DFT results

Within HSE06, Sn3CuBa (space group I4mm) ((100) biaxial strain, ε = -0.5%) is found to have a theoretical band gap of 0.00 eV.
In2PAs (space group C2/m) was studied in HISS+SOC, where its theoretical band gap equals 0.00 eV.